First-principles data

| Compound | Symmetry | System | Method | Remark | Result |
|---|---|---|---|---|---|
| La substituting for Zr paired with an O vacancy at the 180° domain wall on (100) in polar orthorhombic (Pca2₁) ZrO2 | - | with the tetragonal pattern reversed and the polar layers in register, charge +1, defect at (0, 0, 0) and (0.25, -0.25, -0.25) of the non-polar parent's cell, 3-fold O site, one defect per 51 Å² of wall, wall moving with oxygen crossing the cation plane | PBEsol on r²SCAN+rVV10 geometries | not checked against measurements | E_b of the pristine domain wall (same wall area) 0.086 eV |
| Si–Ge oxidation by H2O2(aq) in SiGe modeled as the SiH(GeH3)(OH)-GeH3 cluster | - | reactants plus 3 explicit H2O, etchant conc. 1 M, multistep oxidative route | ωB97M-V/SMD//B3LYP-D4 | this method missed its lab check | electronic energy change on forming the reactant complex from the isolated reactants -37.7 kJ mol⁻¹; electronic energy of the first transition state (Si–O bond formation with hydrogen transfer) with respect to the isolated reactants 18.1 kJ mol⁻¹; electronic energy of the first intermediate (adduct) relative to the separated reactants 17.0 kJ mol⁻¹; electronic energy of TS2 (H transfer) relative to the separated reactants 37.0 kJ mol⁻¹; E_el(INT2, adduct) − E_el(separated reactants) -10.5 kJ mol⁻¹; electronic energy of the third transition state relative to the separated reactants (Ge-O forms, Si-Ge breaks, O-O breaks and H transfer) 36.7 kJ/mol |
| GaAs | - | gallium-site cobalt, most favourable atomic arrangement for each defect charge | DD-r²SCAN | - | isotropic elastic dipole in charge state -1 with the Fermi level at the VBM (positive for lattice expansion) -1.5 eV |
| gas-phase ion-pair formation e⁻ + InMe2(O2CH) → InMe2⁺ + O2CH⁻ + e⁻ | - | - | PBE0-D3(BJ)//ωB97X-D3(BJ) | not checked against measurements | thermochemical reaction threshold ΔE(0 K) 6.94 eV |
| SiO2(101) (α-cristobalite, single SiOH: 4.9 nm⁻²) | - | Mo atom (in C8H19MoN2; bonded to H and 2 N, and to O of the surface) of the adsorbed product of the step O-Mo(NtBu)2(NMe2)* → O-MoH(NtBu)2* + MeN=CH2 (earlier: Mo(NtBu)2(NMe2)2 binds at O-H and loses NMe2 as HNMe2), coverage = 0.61/nm2 | HSE06 ΔSCF on r²SCAN+rVV10 geometries | not checked against measurements; the product may have lower forms; less sure for a transition metal in a compound | core-level Mo 3d5/2 binding-energy shift (relative to Mo bonded to 4 N in gaseous Mo(NtBu)2(NMe2)2) 0.71 eV |
| Zr2PdSb3 | P-4m2 | cell and coordinates from the r²SCAN meta-GGA | HSE06 + Boltzmann transport with a constant mean free path | not checked against measurements | Δρ_⊥/ρ_0 (orbital, averaged over three axes, Bλ = 100 T·nm) 3.3 %; Δρ_⊥/ρ_0 (orbital, averaged over three axes, Bλ = 1000 T·nm) 86 %; orbital Δρ/ρ (B ∥ I, three-axis average, Bℓ = 100 T nm) 1.5 %; orbital Δρ/ρ (B ∥ I, three-axis average, Bℓ = 1000 T nm) 13 % |
| gaseous MnO(OH)⁻ | - | anion of: hydroxooxomanganese | ωB97M-V//ωB97X-D3(BJ) | - | spin multiplicity of the ground state 6 |
| O at the Σ9 (114)[1-10] symmetric tilt grain boundary in bcc Mo | - | interstitial, 2.37 solute atoms per nm² | PBEsol + Landauer transport | the same calculation in r2SCAN missed its lab check on pure metals' clean boundaries | solute-induced increase in specific grain boundary resistance 0.113 fΩ m²; specific resistance 0.955 fΩ m²; average electron reflection coefficient 54.7 %; specific Landauer conductance (per unit area) 0.5732 ×10¹⁵ S/m² |
| amorphous HfO2 with 6.7 OH per nm² | - | reaction O-H* + HfCpCl3 → O-HfCl3* + CpH (HfCpCl3 = trichloro(cyclopentadienyl)hafnium) at a full inhibitor layer of (dimethylamino)trimethylsilane (bound by SiMe3(NMe2) + H* → SiC3H9* + C2H7N; 2.5 per nm²), less one molecule per cell,, 1.19 nm² cell | r²SCAN+rVV10 | one patch of a glass that a learned potential made | d_TS(H–C), reacting atoms 1.34 angstrom; d_TS(Hf–O), reacting atoms 2.01 angstrom; d_TS(O–H), reacting atoms 1.36 angstrom; transition-state Hf···C separation, minimum of 5 reacting pairs 2.53 angstrom; longest of 5 reacting Hf–C distances in the TS geometry 3.62 angstrom |
| the gas-phase dissociative ionization e⁻ + Ru(CO)3(PF3) → Ru(CO)3 + PF3⁺ + 2 e⁻ | - | - | B2GP-PLYP-D3(BJ)//ωB97X-D3(BJ) | not checked against measurements | thermochemical reaction threshold ΔE(0 K) 13.07 eV |
| gaseous InMe3(OMe2) | - | name: (dimethyl ether)trimethylindium | B2GP-PLYP-D3(BJ)//ωB97X-D3(BJ) | not checked against measurements | vertical ionization energy 8.42 eV; IP_ad 7.33 eV |
| the gas-phase dissociative electron attachment e⁻ + GaMe2(OH) → GaMe2 + OH⁻ | - | - | r²SCAN-D4//ωB97X-D3(BJ) | not checked against measurements | thermochemical reaction threshold ΔE(0 K) 2.92 eV |